When Ba3Sc2Cu2O5S2 [I4/mmm] is calculated with MACE-MPA-0 (machine-learned potential), the elastic constant C44 is 43.76 GPa, the Poisson's ratio (Hill average) is 0.283, the longitudinal speed of sound in a polycrystal is 5.040 km/s, the transverse speed of sound in a polycrystal is 2.771 km/s and the elastic Debye temperature is 357.4 K.
We ran HSE06 on Pt2Ga [P6_3/mmc] and found that its lowest optical phonon at the zone centre (negative if imaginary) is 18.44 cm⁻¹.
When Cu2Co2TeO6 [C2/m] is calculated with r²SCAN, the mean distance from the Co site to its 6 nearest neighbours is 2.122 Å.
When Mo3S5Se [R3] (at the lattice parameters of Sn3S5Se) is calculated with sX-LDA, the calculated smallest direct gap is 1.035 eV.
We ran r²SCAN0 on MgSnS3 [C2/c] and found that its calculated smallest direct gap is 3.078 eV.
When La2Ir4GeSn3 [P-4m2] is calculated with PET-MAD-S 1.6 (machine-learned potential), the shear modulus (Hill average) is 29.25 GPa, the Young's modulus (Hill average) is 81.27 GPa, the elastic constant C11 is 160.6 GPa, the elastic constant C12 is 85.74 GPa, the elastic constant C13 is 110.1 GPa and the elastic constant C33 is 178.0 GPa.
We ran LDA on Ti3Cr2C2N3 [I4mm] and found that its density of states within about 0.2 eV of the Fermi level is 0.515 states/eV per atom, its spin polarisation near the Fermi level is 8.12 % and its largest spin moment on one atom is 2.146 μB.
When FeN3O3Br [P6_3mc] (external pressure of 2 GPa) is calculated with rVV10 (remark: doubtful), the electron effective mass is 4.61 electron masses.
We ran r²SCAN on MnGe4Se5 [I4] (remark: not the ground state) and found that its volume is 22.5 Å³ per atom.
When Nb5Cr [Cmmm] (biaxially strained by +1% in the (001) plane) is calculated with SevenNet-l3i5 (machine-learned potential), the energy relative to the unstrained cell is 1.703 meV/atom and the mean in-plane stress, positive in tension is 1.571 GPa.
When Hf6AlGaN2 [Amm2] (uniaxially strained by +1.6% along [001], zero transverse strain) is calculated with PET-OMat-S (machine-learned potential), the energy relative to the unstrained cell is 2.857 meV/atom and the uniaxial stress, positive in tension is 3.294 GPa.
We ran N12 on MnPt2Pd8 [C2/m] (spins ferromagnetic) and found that its density of states within about 0.4 eV of the Fermi level is 1.376 states/eV per atom, its spin polarisation near the Fermi level is 9.52 % and its largest spin moment on one atom is 3.742 μB.
When ScSiSe3 [R-3] is calculated with HSE06+D3, the calculated band gap is 2.09 eV.
When CrCo [Pnma] (at 5 GPa) is calculated with PBEsol, the volume is 10.4 Å³ per atom.
We ran PBEsol on TaNbO5 [Pm] (+1.6% biaxial strain in the (001) plane) and found that its volume is 14.1 Å³ per atom.
When Al3BAs3Sb [Amm2] (uniaxial strain ε = -2% along [001]) is calculated with r²SCAN, the energy relative to the unstrained cell is 2.609 meV/atom and the uniaxial stress, positive in tension is -1.868 GPa.